Calculated properties

The reaction O-H* + MoO2Cl2 → O-MoO2Cl* + HCl at a full inhibitor layer of butyltrihydroxysilane (bound by Si(nBu)(OH)3 + OH* → SiC4H11O3* + H2O; 3.6 per nm²) on amorphous Al2O3 surface bearing 7.2 OH groups per nm² (cell footprint 1.11 nm²) was studied in ωB97M-V//r2SCAN+rVV10 (remark: not checked against measurements; from a constrained structure, not a true saddle; one patch of a glass that a learned potential made; the slab has a lower form), where its transition-state energy relative to the separated reactants equals 0.32 eV and its reaction barrier from the adsorbed state equals 1.25 eV.

the gas-phase reaction Sn(NMe2)3(OH) → Sn(NMe2)3 + OH was studied in PBE0-D3(BJ) (remark: not checked against measurements), where its bond dissociation enthalpy, ΔH_298 equals 338.9 kJ mol⁻¹ and its entropy of reaction at 298 K and 1 bar equals 139 J/(mol K).

V_O–N complex near the a-Al2O3/a-SiO2 interface (0.6 Å from interface 1 on the amorphous Al2O3 side) was studied in DFT (r2SCAN) (remark: one site in one model; an unsure charge correction; not checked against measurements), where its energy required to remove the N atom to a free neutral atom at fixed defect charge +1 equals 4.31 eV.

O vacancy in low-density a-InGaZnO4 (density 5.53 g/cm³) (simulation cell of 168 atoms, sample ID 3, Fermi level at the conduction band bottom, energies vs. ½O2) was studied in HISS (remark: a learned potential made the glass; not checked against measurements; corrected for the glass's own relaxation), where its formation energy of the most stable site plus percolation barrier for migration, charge +2 equals 4.96 eV.

A Zn atom (bonded to 5 O at 1.98 to 2.23 Å) in amorphous oxide with a metal composition of In:Ga:Zn = 3:1:2 (sample 3, generated by quenching, no defect introduced) was studied in r2SCAN with semicore states (remark: such values missed their lab check; a learned potential made the glass), where its nuclear quadrupole coupling constant C_Q of ⁶⁷Zn equals 13.5 MHz.

the removal of one fluorine atom from an isolated SiF2Cl2 molecule to leave SiFCl2 was studied in ωB97M-V//ωB97X-D3(BJ) (remark: not checked against measurements), where its 0 K bond dissociation energy equals 6.78 eV.

Within r2SCAN+rVV10, a freestanding (011)-oriented HfO2 thin film 8 cation layers thick, cut from the ferroelectric orthorhombic Pca2_1 phase (polar axis: c, adsorbate: O as peroxide, atoms added per face per cell: 1, cell area: 37 Å²) (remark: not checked against measurements; it may have no barrier to the lower form; only metastable) is found to have a ⟨q_Bader⟩ of cations in cation layer 1 (numbered from the surface that P points to) of 2.60 e, a ⟨q_Bader⟩ of cations in cation layer 2 (numbered from the surface that P points to) of 2.66 e, a ⟨q_Bader⟩ of cations in cation layer 3 (numbered from the surface that P points to) of 2.65 e, a ⟨q_Bader⟩ of cations in cation layer 4 (numbered from the surface that P points to) of 2.66 e, a ⟨q_Bader⟩ of cations in cation layer 5 (numbered from the surface that P points to) of 2.66 e and a ⟨q_Bader⟩ of cations in cation layer 6 (numbered from the surface that P points to) of 2.67 e.

Within optB88-vdW//rev-vdW-DF2, the reaction Ru(EtCp)(dmpd)* → Ru(EtCp)* + dmpd* on Ru(10-15) (dmpd: 2,4-dimethylpentadienyl) (remark: this method puts whole depositions too far uphill) is found to have a reaction energy with each species adsorbed separately of -2.30 eV.

Within ωB97X-D3(BJ), the gas-phase formation of Al(SiH3)(CH3)2 and SiH3Cl from Al(CH3)2Cl and Si2H6 by silylation is found to have a ΔS_rxn at 298 K and 1 bar of 13.4 J/(mol K) and a zero-point energy correction to the reaction enthalpy of -0.7 kJ mol⁻¹.

Within HSE06 (partly with r2SCAN force constants) + T-matrix and Boltzmann transport, a zinc-on-boron substitution in c-BN (1 × 10^20 defects per cm^3, each with charge +1 and 2 unpaired electrons, no phonon scattering by free carriers) (remark: the same calculation in r2SCAN missed its lab check on dopants that give free carriers; the defect's scattering is probably a little low; leaves out scattering by the defect's spin or reorientation; rough, as its spin state depends on the k-points) is found to have a mean defect scattering rate of 3 THz phonons of 1.1 ns⁻¹, a mean defect scattering rate of 4 THz phonons of 5.5 ns⁻¹, a mean defect scattering rate of 6 THz phonons of 430 ns⁻¹, a mean defect scattering rate of 8 THz phonons of 190 ns⁻¹, a mean defect scattering rate of 12 THz phonons of 130 ns⁻¹ and a mean defect scattering rate of 16 THz phonons of 120 ns⁻¹.

CH3CCH(a) → CH3CC(a) + H(a) on the Mo(110) facet was studied in r2SCAN+rVV10//rev-vdW-DF2 (remark: the same calculation in rev-vdW-DF2 missed its lab check), where its forward barrier Ea,fwd, referenced to the adsorbed reactant equals 1.10 eV and its ETS − E(gas-phase reactant) equals -3.25 eV.

The 12 non-hydroxyl O atoms (those within 4 Å of the defect) at interstitial H (charge +1; as a hydroxyl; nearest metals In at 2.6 Å, Zn at 2.6 Å, In at 2.6 Å, In at 2.6 Å and In at 2.7 Å) in amorphous In-Ga-Zn oxide (In:Ga:Zn = 5:1:3) was studied in DFT (r2SCAN) (remark: not checked against measurements; a learned potential made the glass; without the cell's charged background, about 0.2 eV higher per unit of positive charge), where its initial-state ⟨EB(defect) − EB(no defect)⟩ for the O 1s level of the same atoms equals 0.12 eV.